DFT results

the reaction C2H4* → 2 CH2* on Pt(111)
functional: rev-vdW-DF2
remark: not checked against measurements
reaction energy for separately adsorbed reactants and products: 0.61 eV

the reaction Si(CH3)(OC(CH3)(CHC(CH3)(O)))* → acac* + SiCH3* on Co(0001), acac: acetylacetonate
functional: optB88-vdW//rev-vdW-DF2
remark: not checked against measurements
reaction energy for separately adsorbed reactants and products: 0.18 eV

a-MgAl2O4, reaction Al-O + H2O → Al-OH + H-O of one molecule with one Al-O bond, one bond chosen for a low-lying TS, d(Al–O) = 1.83 Å, ∠Al–O–Al = 112° and 131° from this bond, 4 O on the attacked Al, 3 Al on the leaving O
functional: rev-vdW-DF2 on r2SCAN+rVV10 geometries
remark: the same calculation in r2SCAN+rVV10 missed its lab check on reaction energies; a learned potential made the glass; other bonds change too; the search is unsure in glasses with a metal; includes a lasting rearrangement of the glass
ΔrE relative to the infinitely separated molecule and glass, negative if exoergic: -0.43 eV

SiH3SiH(ads) → SiH3(ads) + SiH(ads) on Mo5Si3(110) with Si termination
functional: rev-vdW-DF2
remark: not checked against measurements
reaction energy for separately adsorbed reactants and products: -0.59 eV

model native oxide of W: a-WO3, 4.1 OH nm⁻², reaction [C2H5O]* + MoO2Cl2 → Cl* + [C2H5O]MoO2Cl at a full inhibitor layer of ethanol (bound by EtOH + OH* → C2H5O* + H2O; 3.4 per nm²), less one molecule per cell,, simulation cell cross-section 1.46 nm²
functional: optB88-vdW//r2SCAN+rVV10
remark: not checked against measurements; one patch of a glass that a learned potential made
E(adsorbed products) − E(separated reactants): -0.54 eV
ΔEr for non-interacting reactants going to non-interacting products: 0.37 eV

Br transfer from adsorbed SiHBr to the Mo/Si-terminated tetragonal MoSi2(110) surface to give SiH* and Br*
functional: rev-vdW-DF2
remark: not checked against measurements
reaction energy for separately adsorbed reactants and products: -0.43 eV

the reaction C2H2* → 2 CH* on Rh(111) precovered with 4.0 N per nm², 1.01 nm² cell
functional: RPBE//rev-vdW-DF2
remark: not checked against measurements
reaction energy for separately adsorbed reactants and products: -0.12 eV

dissociation of adsorbed CH3CH2CH2 into adsorbed CH3CH2CH and adsorbed H on the Ru/Si-terminated (110) surface of CsCl-type RuSi
functional: r2SCAN+rVV10//rev-vdW-DF2
remark: not checked against measurements
reaction energy for separately adsorbed reactants and products: 0.36 eV

the reaction AlH2I* → AlH2* + I* on Al/Ni-terminated NiAl(110)
functional: rev-vdW-DF2
remark: this method puts whole depositions too far uphill
reaction energy for separately adsorbed reactants and products: -0.10 eV

a-HfO2 slab with 6.7 surface OH per nm², reaction Hf(NMe2)4 → HfC8H24N4(H)* (in which the surface's O-H bond parts, with what it took from the surface in brackets; Hf(NMe2)4 = tetrakis(dimethylamido)hafnium) at a full inhibitor layer of hexanethiol (bound by HexSH + OH* → C6H13S* + H2O; 4.2 per nm²), less one molecule per cell,, simulation cell cross-section 1.19 nm²
functional: HSE06-D3(BJ)//r2SCAN+rVV10
remark: not checked against measurements; one patch of a glass that a learned potential made; the reference layer relaxed to a lower form
E(adsorbed products) − E(separated reactants): -1.07 eV

loss of one H atom from adsorbed CH3N(CH3)CH2CHN(CH3)CH3 to the Al/Co-terminated CoAl(110) surface, leaving CH3N(CH3)CH2CHN(CH2)CH3* and H*
functional: rev-vdW-DF2
remark: not checked against measurements
reaction energy for separately adsorbed reactants and products: -0.50 eV

Mo(CH2CHCH2)(CO)2* → Mo(CH2CHCH2)(CO)* + CO* on Mo(110)
functional: rev-vdW-DF2
remark: this method puts whole depositions too far uphill
reaction energy for separately adsorbed reactants and products: 0.08 eV

amorphous Si3N4 with 4.3×10¹⁴ cm⁻² NH2 and 4.3×10¹⁴ cm⁻² NH, reaction N-H* + Ru(acac)3 → N-Ru(acac)2* + Hacac (Ru(acac)3 = tris(acetylacetonato)ruthenium) at a full inhibitor layer of acetic acid (bound by AcOH + NH2* → C2H3O2* + NH3; 4.3 per nm²), less one molecule per cell,, simulation cell cross-section 1.16 nm²
functional: optB88-vdW//r2SCAN+rVV10
remark: not checked against measurements; its edge-sharing tetrahedra may be unusually reactive; one patch of a glass that a learned potential made; the slab has a lower form
ΔEr for non-interacting reactants going to non-interacting products: 0.53 eV

surface step CH2* + O* → CH* + OH* on the (0001) face of ruthenium
functional: r2SCAN+rVV10//rev-vdW-DF2
remark: not checked against measurements
reaction energy for separately adsorbed reactants and products: 0.15 eV

reaction Ta((CH3)3CN)(N(CH3)2)2(NH2)* + H* → Ta((CH3)3CN)(N(CH3)2)(NH2)* + HN(CH3)2* on N-terminated ε-TaN(10-11)
functional: RPBE//rev-vdW-DF2
remark: this method puts whole depositions too far uphill
reaction energy for separately adsorbed reactants and products: -1.42 eV

the reaction Co(iPr-amd)2* + H* → Co(iPr-amd)* + HiPr-amd* on Co/Si-terminated CoSi(100), HiPr-amd: N,N'-diisopropylacetamidine, iPr-amd: N,N'-diisopropylacetamidinate
functional: RPBE//rev-vdW-DF2
remark: this method puts whole depositions too far uphill; close to its periodic image, so may depend on the cell's size
reaction energy for separately adsorbed reactants and products: -0.90 eV